First-principles data

formula; space group; case; method; remark; result
La3AgSiS7; P63; Si vacancy; r2SCAN with HSE06 band edges; further charges may be stable; "unpaired-spin count for q = +2 0.00; unpaired-spin count for q = +1 1; unpaired-spin count for q = 0 0.00; unpaired-spin count for q = -2 0.00; unpaired-spin count for q = -4 0.00"
α-NaFeO2-type SrHfN₂; -; Eu replacing Sr (Eu_Sr); r2SCAN with HSE06 band edges; -; "unpaired-spin count for q = +1 6; unpaired-spin count for q = 0 7"
Ac₃Si₂S₈I; No. 15; antisite S on the Si sublattice (S_Si); r2SCAN+rVV10 with HSE06 band edges; further charges may be stable; "unpaired-spin count for q = +2 0.00; unpaired-spin count for q = +1 1; unpaired-spin count for q = 0 0.00; unpaired-spin count for q = -1 1; unpaired-spin count for q = -2 0.00; unpaired-spin count for q = -4 0.00"
Ag₂BeSnS₄; No. 82; Sb replacing Sn (Sb_Sn); r2SCAN with HSE06 band edges; -; "unpaired-spin count for q = +1 0.00; unpaired-spin count for q = 0 1; unpaired-spin count for q = -1 0.00"
Ge(SeO₃)₂; No. 14; C replacing O (C_O), site 4e at 0.28 0.16 0.98; r2SCAN with HSE06 band edges; -; unpaired-spin count for q = -2 0.00
K₂Cd(SeO₃)₂; No. 166; N replacing O (N_O); r2SCAN with HSE06 band edges; -; "unpaired-spin count for q = +1 0.00; unpaired-spin count for q = 0 1; unpaired-spin count for q = -1 0.00"
ordered Ba₀.₅Sr₀.₅ZnOSe; No. 156; N replacing Se (N_Se), site 1b at 1/3 2/3 0.21; r2SCAN with HSE06 band edges; -; "unpaired-spin count for q = 0 1; unpaired-spin count for q = -1 0.00"
MgP₄; No. 14; S replacing P (S_P), site 4e at 0.25 0.21 0.75; r2SCAN with HSE06 band edges; -; "unpaired-spin count for q = +1 0.00; unpaired-spin count for q = 0 1; unpaired-spin count for q = -1 0.00"
Lu₂WO₆; No. 19; native O interstitial (Oᵢ); r2SCAN with HSE06 band edges; -; "unpaired-spin count for q = +2 0.00; unpaired-spin count for q = +1 1; unpaired-spin count for q = 0 0.00; unpaired-spin count for q = -2 0.00"
BaSb₂B₂O₇; No. 155; Sn replacing Sb (Sn_Sb); r2SCAN with HSE06 band edges; -; "unpaired-spin count for q = +1 0.00; unpaired-spin count for q = 0 1; unpaired-spin count for q = -1 0.00"
Sr6Al7O16F; I-42d; N on O's site, site 16e at 0.04 0.2 0.73; r2SCAN with HSE06 band edges; -; "unpaired-spin count for q = +1 2; unpaired-spin count for q = 0 1; unpaired-spin count for q = -1 0.00"
Y₃BiO₃; No. 12; Zr replacing Y (Zr_Y), site 4i at 0.13 0 0.9; r2SCAN with HSE06 band edges; further charges may be stable; "unpaired-spin count for q = +1 0.00; unpaired-spin count for q = 0 1; unpaired-spin count for q = -1 0.00; unpaired-spin count for q = -3 0.00"
hexagonal BN; -; Ca replacing B (Ca_B); r2SCAN+rVV10 with HSE06 band edges; -; "unpaired-spin count for q = +1 2; unpaired-spin count for q = 0 1; unpaired-spin count for q = -1 0.00"
ilmenite-type ZnTiO₃; -; Zn vacancy (V_Zn); r2SCAN with HSE06 band edges; further charges may be stable; "unpaired-spin count for q = +3 1; unpaired-spin count for q = +2 2; unpaired-spin count for q = -2 0.00"
MgCd3O4; Pmmm; N on O's site, site 1g at 0 0.5 0.5; r2SCAN with HSE06 band edges; further charges may be stable; "unpaired-spin count for q = 0 1; unpaired-spin count for q = -1 0.00"
AlVO₄; No. 12; antisite vanadium on the Al sublattice; r2SCAN with HSE06 band edges; -; "unpaired-spin count for q = +2 0.00; unpaired-spin count for q = +1 1; unpaired-spin count for q = 0 2; unpaired-spin count for q = -1 3"
CaTi2O5; Pbam; interstitial H; r2SCAN with HSE06 band edges; -; "unpaired-spin count for q = +1 0.00; unpaired-spin count for q = 0 1; unpaired-spin count for q = -1 0.00"
Mg2GaPN4; Pmn21; Zn on Ga's site; r2SCAN with HSE06 band edges; further charges may be stable; "unpaired-spin count for q = 0 1; unpaired-spin count for q = -1 0.00"
antifluorite Na₂S; -; S vacancy (V_S); r2SCAN with HSE06 band edges; further charges may be stable; "unpaired-spin count for q = +2 0.00; unpaired-spin count for q = +1 1; unpaired-spin count for q = 0 0.00"
Ga5P3Se3; Pmm2; P on Se's site, site 2h at 0.5 0.34 0.73; r2SCAN with HSE06 band edges; further charges may be stable; "unpaired-spin count for q = 0 1; unpaired-spin count for q = -1 0.00"
ordered Ba₀.₇₅Sr₀.₂₅O; No. 65; Sr vacancy (V_Sr); r2SCAN with HSE06 band edges; further charges may be stable; "unpaired-spin count for q = -1 1; unpaired-spin count for q = -2 0.00"
KZn4P3; R-3m; interstitial K; r2SCAN with HSE06 band edges; further charges may be stable; "unpaired-spin count for q = +1 0.00; unpaired-spin count for q = 0 1"
Na₈Ga₂O₇; No. 14; Co replacing Ga (Co_Ga), site 4e at 0.19 0.72 0.15; r2SCAN with HSE06 band edges; -; "unpaired-spin count for q = +1 5; unpaired-spin count for q = 0 4; unpaired-spin count for q = -1 3"
stannite Cu2ZnSiTe4; I-42m; Mn on Zn's site; r2SCAN+rVV10 with HSE06 band edges; -; unpaired-spin count for q = 0 5